Simulation summary

Task: estimate the DFT-PBE result for tetragonal Ir3LaZn4 in P4/mmm, No. 123.
Answer: ΔHf -0.28 eV/atom

Task: estimate the DFT-r2SCAN result for monoclinic BaO3Sb in C2/m, No. 12.
Answer: ΔHf -2.21 eV/atom

Q: What does r²SCAN+rVV10 give for orthorhombic O5V2 in Pnma, No. 62?
A: The ΔHf is -2.48 eV/atom.
Measurements on O5V2 (Pmmn) find a formation enthalpy of -1550.2 kJ/mol, or -2.2952 eV/atom (298 K).

Q: What does DFT-r2SCAN give for FeCoSi in Pnma?
A: The ΔHf is -0.26 eV/atom.